Task: estimate the PBEsol on HSE06 geometries result for the Ni_B defect in c-BN (charge 0, spin 3/2, about Td symmetry, nucleus: Ni with 4 N at 1.79 Å, part of the defect and with the most spin) (remark: transition-metal guests' couplings missed their lab check; much of the isotropic part may be the PAW potential's error; the orbital term is left out, and may be large).
Answer: Fermi contact term for ⁶¹Ni 30.5 MHz

Task: estimate the r2SCAN result for the Co-Mn pair (Co on Cu's site and Mn on Cu's site) in Cu (Fm-3m) (108-site supercell, 4.38 Å apart, on lattice sites 4.37 Å apart, sharing 2 host neighbours, parallel moments).
Answer: excess relaxation volume of the pair over the two separated defects combined -0.2 Å^3, largest displacement among the host lattice atoms 0.03 angstrom, net Bader charge of cobalt 0.19 e, d_min(Co-Cu) 2.52 angstrom, displacement of Co from the ideal lattice site 0.01 angstrom and net Bader charge of manganese 0.72 e

Task: estimate the r²SCAN on HSE06 geometries result for the (Y_Zr–H_i) defect complex in HfZrO4 (Pc) (polar orthorhombic phase, Hf and Zr in alternate (001) planes, charge -1, spin 1/2, about C1 symmetry, nucleus: Zr with 7 O at 2.04 to 2.31 Å, 3.55 Å from the atom with the most spin) (remark: not checked against measurements; this charge is never the stable one).
Answer: ⁹¹Zr quadrupole coupling constant C_Q 21.3 MHz

Task: estimate the harmonic transition-state theory on rev-vdW-DF2 result for the reaction Zr(CH3)2(Cp)* → Zr(CH3)(Cp)* + CH3* on Al-terminated D023-ZrAl3(110) (remark: this method missed its lab check on barriers).
Answer: log10 of the forward rate coefficient in s⁻¹ at 200 °C 10.1, log10 of the forward rate coefficient in s⁻¹ at 300 °C 10.6, log10 of the forward rate coefficient in s⁻¹ at 400 °C 10.9 and 300 °C reverse rate constant per site at unit coverages, log10(k/s⁻¹) 6.6

Q: What does PBEsol ΔSCF on HSE06 geometries give for an O atom (bonded to 2 Si at 1.64 to 1.66 Å with an angle of 129°; 4.9 Å from the defect's centre; 1.0 Å into the amorphous SiO2 from the interface at the Si face (0001) of 4H-SiC) at a regular C-C bond with added 2 H (charge 0; 0.6 Å into the 4H-SiC from the interface at the Si face (0001) of 4H-SiC) in a stack of 4H-SiC/SiO2 heterostructure formed on the polar faces (model no. 4) (remark: atoms' shifts narrowly missed their lab check; one small model of the interface; the named bond stays whole, and another breaks)?
A: The O 1s CLS vs. mean BE inside defect-free a-SiO2 is -0.78 eV, the initial-state contribution to the O 1s core-level shift relative to the mean line position inside defect-free amorphous SiO2 is -0.13 eV and the screening contribution to the O 1s binding-energy shift with respect to the average inside the a-SiO2 without the defect is -0.65 eV.

Task: estimate the HSE06 result for the Cd_Hf defect in hafnon (HfSiO4) (with the pure elements as reservoirs) (remark: a hybrid suits this metal reservoir poorly; not checked against measurements).
Answer: defect formation energy E^f for a mid-gap Fermi level 8.05 eV, thermodynamically stable charge state at E_F = E_VBM + E_g/2 -2 e, defect formation energy at the valence band maximum (q = 0) 13.27 eV and defect formation energy at the valence band maximum (q = -2) 15.29 eV

Q: What does PBEsol give for the band of the umbrella of CH3 bonded to C (mixed with the wag of CH2 bonded to C and N; one mode per cell) at the reacting site after the step N-Hf(NH2)(NEtMe)2* + NH3 → N-Hf(NH2)2(NEtMe)* + HNEtMe (earlier: Hf(NEtMe)4 binds at N-H and loses NEtMe as HNEtMe, then NH3 replaces the grafted group's NEtMe with NH2, releasing HNEtMe) on β-Si3N4(0001) with 6.0 NH2 and 6.0 NH per nm² (1.5 nm² cell) (remark: not checked against measurements; the product may have lower forms; rough, from few k-points)?
A: The in-plane IR intensity per cell (x + y) is 0.2 km/mol.

Task: estimate the PBEsol on r²SCAN geometries result for the Ga recoil in GaP (F-43m) (bonded to 4 P, 144-atom cell at 0 K, kicked along [0.34 0.92 -1], 49° from pointing at a bonded neighbour, on a line that passes 1.0 Å from the Ga atom 3.7 Å ahead, one trajectory after a recoil of 11.9 eV) (remark: not checked against measurements).
Answer: trajectory's peak potential energy above that of the defect-free crystal 8.41 eV

Q: What does rev-vdW-DF2//r²SCAN+rVV10 give for the ligand transfer F* + AlCl(CH3)2 → Cl* + AlF(CH3)2, which hands Cl to the added Zn atom (originally bonded to 5 F) on ZnF2 (110) with one ZnF2 unit added (1.65 nm² cell) (remark: not checked against measurements; the product has a lower form)?
A: The ΔE_rxn (separated reactants → separated products) is -0.46 eV and the desorption energy of the gaseous reaction product is 1.82 eV.

Task: estimate the PBEsol ΔSCF on r²SCAN+rVV10 geometries result for an N atom (bonded to 2 C and Ta; N-C 1.45 Å, N-Ta 2.08 Å) of intact adsorbed Ta(NMe2)5 on Ir(111) (clean surface) (coverage 0.98 per nm²) (remark: not checked against measurements; partly dissociated, with a bond stretched by over 18%; the hole is probably overscreened in this small cell; a charge-transfer final state, so the main line may lie higher).
Answer: core-level N 1s binding-energy shift (relative to N bonded to 2 C and Ta in gaseous Ta(NMe2)5, a mean over 5 such atoms, after adding the adsorbate-free surface's work function) 0.44 eV

Task: estimate the r2SCAN result for an O atom (bonded to 3 Ga at 1.84 to 1.94 Å) in amorphous Ga-Zn oxide (Ga:Zn = 5:1) (defect-free, quenched sample 6) (remark: such values missed their lab check; a learned potential made the glass).
Answer: oxygen-17 quadrupolar coupling C_Q 5.91 MHz and electric field gradient asymmetry parameter 0.65

Task: estimate the ωB97M-V/C-PCM//B3LYP-D4 result for the aqueous cleavage of the Si-O bond of SiF3-OSiH3 (a cluster model of SiO2) by HF2⁻ (1 further explicit water, etchant at 1 mol/L, associative path) (remark: this method missed its lab check; with so few waters the separated reactants lie too high, so the etchant seems too reactive).
Answer: G_rel of the 1st intermediate (adduct, T = 25 °C, referenced to separated reactants) -24.0 kJ mol⁻¹, G(TS2) − ΣG(isolated reactants) for the Si–O bond-forming step at 25 °C -2.0 kJ mol⁻¹, Gibbs free energy of the second intermediate (adduct) relative to the separated reactants at 25 °C -11.3 kJ mol⁻¹, Gibbs energy ΔG at 25 °C of the third TS referenced to the separated reactants (Si–O bond rupture accompanied by 2 hydrogen transfers) 5.1 kJ mol⁻¹ and G_rel of the product complex (25 °C, reference: infinitely separated reactants) -31.6 kJ mol⁻¹

Q: What does HSE06 on r²SCAN geometries give for an In atom (bonded to 5 O; 3.63 Å from the defect) at interstitial H (charge -1; as H on metal; nearest metals In at 1.8 Å, In at 1.9 Å, Zn at 2.2 Å, Zn at 3.5 Å and In at 3.5 Å) in amorphous In-Zn oxide (In:Zn = 5:1) (remark: such values missed their lab check, which had only other elements; a learned potential made the glass; usually not the lowest form at this charge)?
A: The C_Q (e²qQ/h) of ¹¹⁵In is 344 MHz.

Q: What does transition-state theory on RPBE//r²SCAN+rVV10 give for the reaction Zn-O-H* + InMe3 → Zn-O-InMe2* + CH4 (next cycle's ligand exchange; following O-H* + ZnMe2 → O-ZnMe* + CH4 and then O-ZnMe* + H2O → O-Zn(OH)* + CH4; the grafted Zn is bonded to one O and one OH of the surface) on α-cristobalite SiO2(101) with 4.9 single silanols per nm² (1.63 nm² cell) (remark: r2SCAN+rVV10 missed its lab check on barriers; a lower path may exist)?
A: The log10 of the reaction rate per free site (s⁻¹) from the gas phase at 1 Torr and 100 °C is -10.5, the log10 of the reaction rate per free site (s⁻¹) from the gas phase at 1 Torr and 200 °C is -8.1, the log10 of the reaction rate per free site (s⁻¹) from the gas phase at 1 Torr and 300 °C is -6.5, the log10 of the reaction rate per free site (s⁻¹) from the gas phase at 1 Torr and 400 °C is -5.4, the log_10 k(100 °C) for barrier crossing by the adsorbed reactant (k in s⁻¹) is 0.1 and the log_10 k(200 °C) for barrier crossing by the adsorbed reactant (k in s⁻¹) is 2.8.

Q: What does transition-state theory on PBEsol with r²SCAN+rVV10's prefactor give for a single In adatom at an A step (with a square microfacet) of Ag(111) (remark: the same calculation in r2SCAN+rVV10 missed its lab check on barriers)?
A: The hop frequency per pathway along the bottom of the step at 25 °C is 2.6e+08 s⁻¹, the hop frequency per pathway along the bottom of the step at 100 °C is 1.5e+09 s⁻¹, the hop frequency per pathway along the bottom of the step at 250 °C is 1.2e+10 s⁻¹ and the hop frequency per pathway along the bottom of the step at 400 °C is 3.7e+10 s⁻¹.

Task: estimate the LAK on r²SCAN geometries result for a Ga atom (bonded to 4 O; 2.85 Å from the defect) at interstitial H (charge +1; as a hydroxyl; nearest metals In at 2.4 Å, In at 2.6 Å, In at 2.7 Å, Ga at 2.8 Å and Ga at 2.8 Å) in amorphous oxide with a metal composition of In:Ga:Zn = 4:1:1 (remark: such values missed their lab check; a learned potential made the glass; includes a lasting rearrangement of the glass).
Answer: ⁷¹Ga NMR quadrupolar coupling parameter C_Q 16.9 MHz

Task: estimate the DD-PBE0 on HSE06 geometries result for Cu on Zn's site next to Na on Zn's site in wurtzite ZnO (P63mc) (charge -1, spin 1/2, about Cs symmetry, nucleus: Cu with 4 O at 1.86 to 2.00 Å, part of the defect and with the most spin) (remark: transition-metal guests' couplings missed their lab check; the orbital term is left out, and may be large).
Answer: ⁶³Cu anisotropic hyperfine constant b (A∥ = a + 2b) 247 MHz

Task: estimate the r²SCAN+rVV10 result for HfO2 in the tetragonal P42/nmc structure with Lu replacing 6.25% of the cations, charge-balanced by vacancies on 1.56% of the O sites (clamped to the polar phase's (111) plane at +2% biaxial strain, in its own lowest orientation, one quasi-random Hf30Lu2O63 cell) (remark: this method missed its lab check; the tetragonal cell is distorted, and is tetragonal only on average).
Answer: mean strain-clamped static permittivity, electronic plus ionic 27.9, out-of-plane static permittivity at fixed strain, fourfold axis about 55° from the film normal 24.1, minimum principal value of the static relative permittivity tensor at fixed strain 19.1, middle principal static relative permittivity at fixed strain 28.8 and highest principal static relative permittivity at constant strain 35.8

Task: estimate the HSEsol result for the (Ca_Ga–Cd_Ga) defect complex in hexagonal GaN (in its lowest form at each charge) (remark: not checked against measurements).
Answer: lowest principal value of the elastic dipole tensor for q = -1, E_F = E_VBM (positive = expansive) 21.0 eV, intermediate principal double-force moment of the defect (elastic dipole, positive = expansive), charge -1, Fermi level at the top of the valence band 25.9 eV and maximum eigenvalue of the elastic dipole tensor P_ij for q = -1 and E_F = E_VBM (positive = expansive) 26.2 eV

Task: estimate the r²SCAN on r²SCAN+rVV10 geometries result for a free-standing (001) slab of monoclinic (P21/c) Hf0.5Zr0.5O2 with 6 cation layers (Hf and Zr in alternate planes, 2×1 cell, bare, doped with 1 Ba for Hf and 1 O vacancy per 53 Å² cell, dopants in the outermost cation layer at the face with the lower vacuum level before doping) (remark: the same calculation in r2SCAN+rVV10 missed its lab check; includes a lasting rearrangement of the host).
Answer: E_seg of Ba referenced to the middle of the film, negative = favorable -3.302 eV per Ba

Task: estimate the r²SCAN+rVV10 result for the etch step *OH + *OH → *O + H2O(g) (H2O forming from OH and a neighbouring OH; once the site has reacted with 2 HF) on clean (1-102) face of α-phase Al2O3 (1.22 nm² cell) (remark: the initial surface may have a lower form).
Answer: energy of the highest occupied state of the initial slab, referenced to vacuum -7.04 eV and vacuum-referenced lowest unoccupied eigenvalue of the slab prior to the step -2.32 eV

Task: estimate the r²SCAN on HSE06 geometries result for the (Ca_Ga–Li_Ga) defect complex in beta-Ga2O3 (C2/m) (charge 0, spin 1/2, on the Ga site with 4 O at a mean 1.84 Å and the Ga site with 6 O at a mean 2.00 Å, about C1 symmetry, nucleus: Li with 4 O at 1.77 to 2.29 Å, part of the defect, 2.47 Å from the atom with the most spin).
Answer: a_iso(⁷Li) -1.87 MHz, anisotropic ⁷Li hyperfine constant b (A∥ = a + 2b) 2.16 MHz, ⁷Li quadrupolar coupling constant C_Q 0.39 MHz and N↑ − N↓ in the atom's Voronoi cell -0.002 electrons

Task: estimate the r²SCAN with half a core hole result for an O atom (of a hydroxyl; neighbours In at 2.23 Å (which has 5 O), In at 2.31 Å (5 O), In at 2.38 Å (5 O); H at 0.980 Å; 0.98 Å from the defect) at interstitial H (charge +1; as a hydroxyl; nearest metals In at 2.6 Å, In at 2.7 Å, In at 2.8 Å, In at 2.9 Å and In at 2.9 Å) in amorphous In2O3 (1 eV broadening, energy scale calibrated to ZnO's measured peak) (remark: not checked against measurements; a learned potential made the glass).
Answer: cross section at the 1st of 2 maxima in the O K-edge NEXAFS spectrum 0.75 Mb and O K-edge absorption cross section at the 2nd of 2 peaks 1.21 Mb

Task: estimate the r2SCAN result for the (La_Zr–Y_Zr) defect complex in monoclinic ZrO2 (charge 0).
Answer: q_Bader(Zr) for one atom 4.7 Å from the defect center 2.63 e, Bader charge of one O atom 5.1 Å from the defect center (lower value of the 2 types at that distance) -1.35 e and Bader charge on a single O atom at 5.1 Å from the defect centre, the higher of 2 distinct values there -1.29 e